Calculated properties

Within TASK, P_C + H near the 4H-SiC/SiO2 interface (polar faces) (3.8 Å into the 4H-SiC from interface 1, the Si face, (0001), of 4H-SiC against SiO2) (remark: one site in one model; shallow levels aren't counted; the passivant doesn't stay bonded at the defect) is found to have a stable charge with the Fermi level at the VBM of 4H-SiC of 2 e and a stable charge with the Fermi level at the CBM of 4H-SiC of 0.00 e.